Q: What does ωB97M-V/SMD//B3LYP-D4 with no outer waters give for aqueous [La(C5H7O2)(OH)(H2O)4]⁺ (distorted pentagonal bipyramidal, singlet, ligand bound by 2 carbonyl O; ligand, in any protonation state: acetylacetonate)?
A: The intrinsic atomic orbital partial charge on lanthanum is 1.65 e, the intrinsic atomic orbital charge on the acetylacetonate ligand is -0.57 e, the IAO charge per coordinated H2O (avg.) is 0.13 e, the q$_{IAO}$(OH ligand) is -0.59 e and the partial charge on the most positive H atom from intrinsic atomic orbital analysis is 0.426 e.